Relaxed structures from a DFT study of the N vacancy at the perfect screw dislocation in BN (F-43m)

They can include metastable forms and reference structures, such as a clean host or a free molecule. Learned potentials proposed many of the starting structures, and made any amorphous part.

The defect in the dipole's cell (B288N287, net moment 1 μB), relaxed in r2SCAN:
575
Lattice="13.5706 -12.5353 1.2763 13.1723 12.5353 -1.2763 0 0 10.2107" pbc="T T T"
B 9.374 6.498 -0.497
N 9.375 8.045 -0.486
N 10.88 3.885 -0.355
N 19.757 3.961 -0.404
B 18.256 6.564 -0.393
B 10.853 8.568 -0.378
B 12.354 4.418 -0.308
B 16.784 4.47 -0.285
N 12.346 5.981 -0.341
N 16.78 6.032 -0.328
B 13.818 6.519 -0.311
N 13.813 8.082 -0.299
B 15.282 8.621 -0.285
N 10.854 10.121 -0.317
N 18.306 1.876 -0.157
B 15.336 2.363 -0.156
N 15.318 3.929 -0.245
N 15.267 10.187 -0.22
B 12.313 10.668 -0.224
N 13.88 1.82 -0.135
N 12.479 -0.294 0.042
B 9.51 0.194 0.017
B 2.75 0.282 -0.008
B 13.921 0.25 0.001
B 18.316 0.311 -0.005
N 16.879 -0.238 0.054
N 2.716 1.849 0.135
B 16.93 -1.81 0.204
B 7.052 0.39 0.234
B 4.164 2.397 0.228
N 11.048 -2.403 0.26
N 8.155 -0.384 0.255
N 4.161 3.952 0.323
N 19.948 -2.337 0.446
B 5.638 4.476 0.443
N 9.572 -4.484 0.469
B 19.948 -3.902 0.495
B 8.084 -1.856 0.492
N 7.133 1.866 0.492
B 22.198 2.271 0.633
N 22.048 3.865 0.605
B 7.129 6.534 0.589
N 8.074 -6.527 0.67
B 21.46 -1.876 0.723
B 6.57 -3.89 0.789
N 6.569 -2.328 0.825
B 8.651 2.333 0.785
N 8.641 3.893 0.756
N 10.121 5.97 0.831
N 19.004 6.037 0.846
N 5.082 -4.411 0.886
N 21.559 -0.392 0.925
B 10.129 4.411 0.858
B 19.002 4.484 0.892
B 11.6 6.498 0.907
N 11.597 8.056 0.92
N 20.602 1.862 0.95
N 13.103 3.903 1.007
N 17.532 3.953 0.989
B 14.571 4.443 1.011
N 14.563 6.007 0.974
B 16.035 6.546 0.959
N 16.029 8.11 0.968
B 13.067 8.594 0.979
N 13.057 10.157 1.042
B 3.554 -1.807 1.07
B 22.94 0.037 1.057
B 20.459 0.379 1.105
N 11.665 1.795 1.087
N 16.09 1.847 1.149
B 13.123 2.336 1.094
B 17.545 2.392 1.091
B 14.514 10.701 1.09
N 25.866 -0.301 1.169
N 3.503 -0.235 1.229
B 0.562 0.247 1.238
N 14.676 -0.266 1.317
N 19.096 -0.215 1.339
B 11.721 0.221 1.275
B 4.927 0.324 1.314
B 16.122 0.278 1.282
N 11.881 -10.747 1.38
B 13.338 -10.202 1.414
B 14.712 -1.834 1.441
N 10.293 -0.322 1.351
N 13.304 -8.635 1.529
B 14.773 -8.093 1.54
N 13.254 -2.377 1.475
B 10.3 -1.881 1.534
N 4.911 1.879 1.505
N 14.763 -6.53 1.577
B 11.801 -6.037 1.633
B 16.238 -5.992 1.602
N 11.796 -4.478 1.608
N 16.232 -4.43 1.584
B 13.267 -3.94 1.551
B 17.71 -3.898 1.624
N 17.695 -2.329 1.551
B 19.173 -1.799 1.587
B 10.332 -8.118 1.703
N 10.32 -6.564 1.72
N 19.211 -6.509 1.745
N 8.836 -2.419 1.713
B 6.369 2.412 1.692
B 8.825 -3.948 1.791
N 6.389 3.946 1.769
N 20.7 -4.447 1.853
B 7.885 4.44 1.941
N 7.883 5.994 1.934
B 7.32 -5.989 1.999
N 7.323 -4.436 1.987
B 22.198 -3.955 2.02
B 21.242 4.438 1.971
N 22.207 -2.425 2.067
N 19.756 3.951 2.132
B 9.374 6.501 2.056
N 9.373 8.049 2.067
B 4.333 -3.892 2.21
B 23.671 -1.898 2.217
B 5.788 -1.791 2.248
N 9.432 1.777 2.228
B 19.77 2.413 2.244
N 10.88 3.885 2.198
B 12.353 4.419 2.245
N 12.345 5.983 2.211
N 16.78 6.031 2.222
B 13.818 6.52 2.242
B 18.256 6.562 2.155
B 10.849 8.579 2.174
N 10.846 10.138 2.232
N 4.317 -2.323 2.277
N 23.675 -0.309 2.333
B 10.898 2.315 2.283
N 15.318 3.929 2.305
B 16.783 4.469 2.263
N 13.812 8.083 2.254
B 15.281 8.622 2.268
N 15.266 10.188 2.333
B 12.305 10.677 2.327
N 13.88 1.82 2.416
N 18.303 1.872 2.376
B 15.335 2.363 2.392
N 1.309 -0.266 2.486
N 5.7 -0.204 2.519
B 25.111 0.217 2.461
B 2.748 0.282 2.546
B 18.316 0.308 2.547
N 14.094 -10.717 2.65
N 12.478 -0.294 2.594
N 16.878 -0.239 2.603
B 9.509 0.193 2.569
B 13.921 0.25 2.551
B 11.124 -10.227 2.676
B 15.541 -10.171 2.706
B 12.504 -1.86 2.729
N 2.716 1.849 2.689
N 15.519 -8.607 2.804
B 12.555 -8.124 2.848
N 14.011 -4.456 2.836
B 15.483 -3.916 2.83
N 11.048 -2.404 2.812
N 15.466 -2.351 2.757
B 16.929 -1.812 2.756
N 8.154 -0.384 2.808
B 7.051 0.389 2.787
B 4.163 2.397 2.781
N 11.071 -8.668 2.889
B 16.987 -8.066 2.864
N 12.542 -6.559 2.882
N 16.983 -6.508 2.899
B 14.018 -6.019 2.856
B 11.05 -3.96 2.899
N 4.161 3.952 2.876
B 18.463 -5.981 2.974
N 9.571 -4.487 3.021
N 18.459 -4.421 2.956
B 19.946 -3.9 3.049
N 19.942 -2.336 2.998
B 8.084 -1.856 3.044
N 7.132 1.866 3.045
B 5.638 4.477 2.996
B 9.569 -6.035 3.052
B 7.129 6.537 3.141
N 8.076 -6.542 3.206
N 21.971 3.933 3.204
B 6.57 -3.892 3.338
B 21.452 -1.851 3.284
B 8.651 2.333 3.338
N 8.641 3.894 3.308
N 5.082 -4.413 3.436
N 6.569 -2.33 3.376
B 10.129 4.412 3.411
B 18.995 4.486 3.441
N 10.121 5.972 3.383
N 19.002 6.037 3.393
N 21.523 -0.377 3.474
N 20.468 1.899 3.542
B 21.858 2.463 3.451
N 17.528 3.952 3.537
N 14.563 6.007 3.525
B 11.599 6.502 3.458
B 16.034 6.546 3.51
N 11.595 8.062 3.471
N 16.029 8.11 3.52
B 13.064 8.598 3.531
B 3.553 -1.807 3.623
B 22.893 0.197 3.631
N 11.665 1.795 3.639
B 13.123 2.336 3.645
B 17.538 2.392 3.637
N 13.103 3.903 3.559
B 14.57 4.443 3.562
N 13.053 10.161 3.595
B 14.51 10.703 3.642
N 25.854 -0.295 3.719
B 20.425 0.388 3.688
N 22.936 1.697 3.736
N 16.086 1.847 3.697
N 3.501 -0.235 3.783
B 0.552 0.249 3.791
B 11.721 0.221 3.827
B 16.118 0.277 3.832
N 11.884 -10.751 3.887
B 13.338 -10.204 3.95
N 10.293 -0.322 3.903
N 14.673 -0.267 3.868
N 19.068 -0.214 3.896
B 4.926 0.324 3.867
N 13.252 -2.378 4.027
B 14.71 -1.835 3.992
N 13.303 -8.638 4.08
B 14.771 -8.094 4.093
N 14.762 -6.532 4.129
N 16.23 -4.431 4.136
B 13.265 -3.942 4.104
N 17.689 -2.331 4.104
B 10.3 -1.881 4.086
B 19.163 -1.797 4.139
N 4.91 1.879 4.058
B 11.797 -6.041 4.187
B 16.237 -5.993 4.155
N 11.793 -4.481 4.161
B 17.707 -3.898 4.177
B 6.368 2.412 4.245
B 10.312 -8.13 4.27
N 10.313 -6.57 4.273
N 19.211 -6.508 4.297
B 8.825 -3.949 4.342
N 8.835 -2.419 4.265
N 6.388 3.946 4.322
N 20.699 -4.443 4.406
B 7.316 -5.989 4.548
N 7.323 -4.437 4.535
B 7.884 4.441 4.493
B 21.206 4.488 4.547
N 7.883 5.995 4.486
B 22.196 -3.945 4.572
N 22.203 -2.415 4.619
B 9.373 6.503 4.608
N 9.372 8.052 4.618
N 19.729 3.973 4.698
B 18.253 6.565 4.707
B 10.848 8.583 4.728
B 4.332 -3.892 4.761
N 4.316 -2.323 4.829
B 23.665 -1.872 4.777
B 5.788 -1.791 4.799
N 9.432 1.777 4.781
B 10.899 2.315 4.836
B 19.707 2.429 4.815
N 10.88 3.885 4.75
B 12.354 4.419 4.796
B 16.78 4.47 4.815
N 12.346 5.983 4.763
N 16.779 6.031 4.773
B 13.818 6.52 4.793
N 13.812 8.084 4.806
B 15.281 8.622 4.82
N 10.846 10.138 4.792
N 23.669 -0.328 4.907
N 18.27 1.878 4.938
B 15.332 2.363 4.944
N 15.316 3.929 4.857
N 15.265 10.188 4.885
B 12.301 10.678 4.884
N 1.303 -0.265 5.039
B 25.094 0.217 5.024
N 13.878 1.819 4.968
N 12.477 -0.295 5.146
N 5.7 -0.204 5.071
B 9.51 0.194 5.122
B 13.919 0.249 5.103
B 2.744 0.282 5.099
B 18.297 0.305 5.104
N 14.085 -10.718 5.2
B 11.12 -10.247 5.223
N 16.864 -0.24 5.156
N 2.71 1.849 5.242
B 15.534 -10.172 5.258
N 15.462 -2.353 5.31
B 12.504 -1.861 5.282
B 16.922 -1.813 5.308
B 7.051 0.389 5.34
B 4.16 2.397 5.334
N 11.068 -8.666 5.443
N 15.517 -8.608 5.356
B 12.546 -8.125 5.401
B 16.985 -8.067 5.416
N 12.54 -6.559 5.435
B 14.016 -6.02 5.409
N 14.009 -4.457 5.388
B 15.481 -3.918 5.382
N 11.047 -2.404 5.365
N 8.154 -0.384 5.36
N 4.16 3.951 5.428
N 16.982 -6.509 5.451
B 18.462 -5.981 5.527
N 18.458 -4.421 5.509
B 11.05 -3.959 5.451
N 19.937 -2.333 5.55
B 5.637 4.476 5.549
B 9.565 -6.03 5.608
N 9.57 -4.485 5.574
B 19.945 -3.897 5.601
B 8.084 -1.856 5.596
N 7.132 1.866 5.598
B 7.129 6.537 5.693
N 8.061 -6.514 5.774
B 21.449 -1.842 5.834
N 21.961 3.944 5.756
B 6.568 -3.89 5.891
N 6.569 -2.329 5.928
B 8.651 2.333 5.89
N 8.641 3.893 5.861
N 10.121 5.97 5.935
N 5.081 -4.411 5.988
N 21.52 -0.374 6.044
B 21.833 2.476 6.041
B 10.129 4.411 5.963
B 18.982 4.499 5.999
N 18.996 6.048 5.951
B 11.6 6.5 6.01
N 11.597 8.058 6.023
N 20.449 1.907 6.085
N 13.104 3.903 6.112
N 17.519 3.958 6.094
B 14.57 4.443 6.115
N 14.564 6.007 6.078
B 16.035 6.546 6.063
N 16.03 8.109 6.073
B 13.066 8.596 6.083
N 13.056 10.159 6.148
B 3.552 -1.807 6.175
B 22.887 0.194 6.207
B 20.411 0.396 6.231
N 11.666 1.795 6.192
B 13.123 2.336 6.198
B 17.52 2.395 6.193
B 14.512 10.702 6.194
N 25.85 -0.295 6.281
N 3.5 -0.235 6.335
B 0.547 0.25 6.347
N 16.076 1.848 6.253
N 14.67 -0.268 6.422
N 19.052 -0.214 6.439
B 11.721 0.221 6.38
B 4.925 0.324 6.419
B 16.111 0.277 6.386
N 22.912 1.709 6.408
N 11.89 -10.751 6.46
B 13.328 -10.207 6.51
B 14.708 -1.836 6.546
N 10.293 -0.322 6.456
N 13.3 -8.637 6.633
B 14.768 -8.095 6.645
N 13.251 -2.379 6.58
B 10.3 -1.88 6.639
N 4.909 1.879 6.61
N 14.761 -6.532 6.682
B 11.796 -6.04 6.739
B 16.236 -5.993 6.707
N 11.793 -4.48 6.713
N 16.229 -4.432 6.689
B 13.264 -3.942 6.656
B 17.706 -3.899 6.729
N 17.685 -2.331 6.656
B 19.156 -1.794 6.686
B 10.313 -8.128 6.819
N 10.31 -6.567 6.826
N 19.211 -6.509 6.85
N 8.836 -2.417 6.818
B 6.367 2.412 6.797
B 8.825 -3.945 6.896
N 6.388 3.946 6.874
N 20.699 -4.443 6.958
B 7.884 4.44 7.045
N 7.883 5.993 7.039
B 7.309 -5.971 7.106
N 7.319 -4.427 7.092
B 22.197 -3.946 7.123
B 21.205 4.502 7.093
N 22.205 -2.416 7.175
N 19.725 3.98 7.25
B 9.374 6.5 7.159
N 9.375 8.047 7.17
B 4.332 -3.892 7.315
B 23.665 -1.876 7.336
N 9.432 1.777 7.333
N 10.88 3.885 7.303
B 12.354 4.418 7.35
N 12.346 5.981 7.316
N 16.779 6.033 7.33
B 13.819 6.519 7.346
B 18.254 6.567 7.265
B 10.852 8.572 7.277
N 10.854 10.125 7.341
N 4.317 -2.323 7.381
B 5.788 -1.79 7.353
B 10.899 2.315 7.389
B 19.695 2.435 7.358
N 15.317 3.929 7.413
B 16.781 4.472 7.373
N 13.813 8.082 7.358
B 15.282 8.621 7.373
N 15.267 10.187 7.438
B 12.31 10.671 7.434
N 23.665 -0.319 7.489
N 13.879 1.82 7.524
N 18.264 1.88 7.49
B 15.333 2.363 7.501
N 1.305 -0.265 7.592
N 5.7 -0.204 7.623
B 25.092 0.219 7.586
N 12.478 -0.294 7.7
N 16.862 -0.24 7.71
B 9.51 0.194 7.675
B 13.919 0.25 7.658
B 2.746 0.282 7.651
B 18.292 0.307 7.651
N 14.078 -10.717 7.761
B 11.112 -10.241 7.801
B 15.53 -10.172 7.814
B 12.504 -1.86 7.835
N 2.712 1.849 7.795
N 15.516 -8.608 7.909
N 14.01 -4.456 7.941
B 15.481 -3.917 7.935
N 11.048 -2.403 7.918
N 15.462 -2.352 7.863
B 16.922 -1.812 7.86
N 8.155 -0.384 7.913
B 7.051 0.39 7.891
B 4.162 2.397 7.886
N 11.07 -8.66 7.997
B 12.548 -8.123 7.951
B 16.984 -8.067 7.969
N 12.541 -6.557 7.987
N 16.982 -6.509 8.004
B 14.017 -6.019 7.961
B 11.05 -3.957 8.004
N 4.16 3.951 7.981
B 18.463 -5.981 8.079
N 9.571 -4.482 8.127
N 18.458 -4.421 8.061
N 19.941 -2.333 8.102
B 8.084 -1.855 8.15
N 7.133 1.866 8.15
B 5.638 4.476 8.101
B 9.565 -6.026 8.161
B 19.946 -3.898 8.153
B 7.129 6.534 8.246
N 8.059 -6.505 8.327
N 21.974 3.944 8.278
B 6.568 -3.888 8.447
B 21.451 -1.849 8.385
B 8.651 2.333 8.443
N 8.641 3.893 8.413
N 5.081 -4.41 8.544
N 6.568 -2.327 8.483
B 21.841 2.471 8.463
B 10.129 4.41 8.516
N 10.121 5.969 8.488
N 19.001 6.044 8.509
N 21.528 -0.377 8.61
N 20.462 1.909 8.602
B 18.995 4.493 8.556
N 14.564 6.007 8.632
B 11.601 6.497 8.563
B 16.035 6.546 8.618
N 11.598 8.054 8.576
N 16.03 8.11 8.626
B 13.068 8.593 8.636
B 3.554 -1.807 8.727
B 20.413 0.396 8.716
N 11.666 1.795 8.746
N 13.104 3.903 8.666
N 17.529 3.956 8.653
B 14.571 4.443 8.67
N 13.059 10.156 8.7
B 14.515 10.701 8.747
N 25.859 -0.296 8.834
B 22.881 0.185 8.793
N 16.087 1.848 8.813
B 13.123 2.336 8.752
B 17.537 2.396 8.753
N 3.503 -0.235 8.887
B 0.556 0.249 8.898
B 11.721 0.222 8.933
B 16.118 0.279 8.942
N 11.866 -10.746 9.043
N 10.294 -0.322 9.009
N 14.674 -0.266 8.977
N 19.065 -0.211 8.985
B 4.927 0.324 8.971
B 13.321 -10.204 9.074
N 13.253 -2.377 9.133
B 14.711 -1.834 9.099
N 13.301 -8.635 9.187
B 14.77 -8.094 9.197
N 14.762 -6.531 9.234
N 16.231 -4.431 9.242
B 13.266 -3.94 9.209
N 17.69 -2.33 9.209
B 10.3 -1.88 9.192
B 19.162 -1.793 9.236
N 22.835 1.76 9.188
N 4.911 1.879 9.162
B 11.799 -6.037 9.291
B 16.237 -5.993 9.259
N 11.794 -4.479 9.266
B 17.708 -3.898 9.282
B 6.368 2.412 9.35
B 10.325 -8.123 9.362
N 10.314 -6.565 9.378
N 19.211 -6.509 9.402
B 8.825 -3.945 9.45
N 8.836 -2.417 9.371
N 6.389 3.946 9.427
N 20.701 -4.447 9.51
N 7.322 -4.43 9.648
B 7.884 4.439 9.598
N 7.883 5.993 9.592
B 7.315 -5.979 9.664
B 22.199 -3.957 9.674
N 22.212 -2.429 9.724
B 21.241 4.46 9.651
B 4.333 -3.891 9.869
N 4.317 -2.322 9.935
B 23.681 -1.914 9.875
B 5.789 -1.79 9.906
N 9.432 1.777 9.886
B 10.899 2.315 9.942
B 19.766 2.417 9.925
N 23.691 -0.353 10.023
N 1.31 -0.266 10.144
B 25.118 0.208 10.132
N 5.701 -0.204 10.176
N 14.083 -10.717 10.314
B 11.11 -10.224 10.391
B 15.535 -10.171 10.366
N 15.467 -2.35 10.416
B 12.505 -1.86 10.388
N 11.081 -8.652 10.548
N 15.518 -8.607 10.462
B 12.555 -8.118 10.502
B 16.986 -8.066 10.521
N 12.544 -6.555 10.539
B 14.019 -6.017 10.513
N 14.012 -4.454 10.494
B 15.483 -3.915 10.488
N 16.983 -6.508 10.556
B 18.463 -5.981 10.632
N 18.46 -4.421 10.614
B 11.051 -3.958 10.557
B 9.57 -6.029 10.714
